Computed values

the product complex of the gas-phase ligand exchange TiH2Cl2 + SiH4 → TiH3Cl + SiH3Cl, singlet
functional: PW6B95-D3(BJ)//ωB97X-D3(BJ)
remark: not checked against measurements
relative enthalpy ΔH at 298 K (isolated reactants taken as zero): 75.6 kJ mol⁻¹

association complex formed by Nb(CH3)3Cl2 and Zn(C2H5)2 in the gas phase before they exchange ligands to yield Nb(C2H5)(CH3)2Cl2 and Zn(C2H5)(CH3), calculated as a singlet
functional: PW6B95-D3(BJ)//ωB97X-D3(BJ)
remark: not checked against measurements
relative enthalpy ΔH at 298 K (isolated reactants taken as zero): -24.7 kJ mol⁻¹

product complex of the gas-phase ligand exchange MnCp2 + AlCl3 → MnCpCl + AlCpCl2, sextet
functional: PBE0-D3(BJ)//ωB97X-D3(BJ) (ωB97X-V for some structures)
remark: not checked against measurements; a ground state's spin is unsure
relative enthalpy ΔH at 298 K (isolated reactants taken as zero): -132.5 kJ mol⁻¹

intermediate in the gas-phase ligand-exchange reaction TaH(CH3)2Cl2 + AlH3 → TaH2(CH3)Cl2 + AlH2(CH3), in the singlet state, with the new bonds and those yet to be cleaved
functional: ωB97M-V//ωB97X-D3(BJ)
remark: not checked against measurements
relative enthalpy ΔH at 298 K (isolated reactants taken as zero): -91.2 kJ mol⁻¹